GGA-PBEsol predicts that the tetragonal Cs3 O4 Re1(1 0 0) surface (space group I-42m, No. 121) (16.8 Å thick film) has a computed direct band gap of 0.869 eV.